When trigonal V2PbSrO8 in P-3 (at the lattice parameters of SrGeV2O8) is calculated with DFT (r2SCAN) (remark: without LO-TO splitting), the top optical phonon is 997 cm⁻¹. When In4Al2NSbAs4 in Pm (+1% uniaxial strain along [100]) is calculated with PET-MAD-S 1.6 (machine-learned potential) (remark: without LO-TO splitting), the top optical phonon is 488 cm⁻¹.